Computed values

Crystal; Space group; Method; Remark; Formation energy [eV/atom]
VGaO3; R-3, #148; DFT-HSE06; -; -2.34
AlScIn2N4; Cmmm, #65; DFT-r2SCAN; -; -0.72
Li2BeSiSe4; I-4, #82; DFT-PBEsol; -; -0.86
Cu5Sn; F-43m; r2SCAN+SOC; -; 0.09
In3AlAsSb3; R3m, #160; DFT (LDA); -; -0.14
Zn2Ge2PAs3; C2; MACE-MPA-0+D3(BJ) (machine-learned potential); -; -0.14
Al3P2As; P-4m2, #115; PET-OMat-S (machine-learned potential); -; -0.57
CaAlAs; I4/mmm, #139; optB86b-vdW; -; -0.67
PdNiCuGa; I-4m2, #119; rMS-RPBEl; -; -0.38
BeZnTe2; I-42d, #122; DFT-PBEsol; -; -0.37
CdZn3SeTe3; Amm2, #38; DFT-PBEsol; -; -0.44
TiNbMo; Imma; optB86b-vdW; doubtful: it includes the strain energy of another functional's geometry; 0.09
In3B2P2As3; R3m, #160; r2SCAN+D3(BJ)-ATM+SOC; -; 0.10
InGaPAs; P3m1; DFT-HSE06; -; -0.39
Lu2Si2Se7; C2/m; WC; -; -0.84
Sr4ZnO5; I4/mmm, #139; DFT-r2SCAN; -; -2.58
Mg3Sb2O8; R-3m, #166; RPA@r2SCAN; -; -2.16
SrLaAgIn; F-43m, #216; WC; -; -0.37
Sc2NS; P6_3/mmc, #194; LAK; doubtful: it includes the strain energy of another functional's geometry; -2.02
Sr2Pd2SbAs; C2/m, #12; optB88-vdW; -; -0.89
LiMgH3; R3c, #161; DFT-PBEsol; -; -0.30
ReFeB2; Amm2, #38; SCAN; doubtful: it includes the strain energy of another functional's geometry; -0.19
TiCoPtCu; F-43m, #216; DFT-r2SCAN; -; -0.40
TiAuAl; P-62m; DFT-r2SCAN; -; -0.49
Zr2Pt; Immm, #71; DFT-HSE06; -; -0.82
Zr2AuAg; P4/mmm, #123; PET-OMat-S (machine-learned potential); -; -0.27
PbLaZnNbO6; R3, #146; DFT (LDA); doubtful: it includes the strain energy of another functional's geometry; -2.65
MgYAu2; P6_3/mmc, #194; PET-MAD-S 1.6 (machine-learned potential); -; -0.81
Ga5As4Sb; R3m; revTPSS; doubtful: it includes the strain energy of another functional's geometry; -0.25
Ti4MoV3C4; R3m, #160; PET-OMAD-S (machine-learned potential); -; -0.56
Ti2Mo2Ru; I4/mmm, #139; DFT-PBEsol; -; -0.43
Sr2P; Pnnm; GAM; -; -0.43